First-principles data

BaSnCuSe3, thin (001)-oriented layer, about 9 Å thick, orientation given in the ordered crystal's axes, with sulfur in place of the outermost selenium
functional: DFT (PBEsol)
electron work function: 4.65 eV

BaRh2GaAs [I4mm], (100) surface, 8.4 Å film
functional: DFT (LDA)
mean density of states in a window of roughly ±0.2 eV centred on E_F: 0.578 states/eV per atom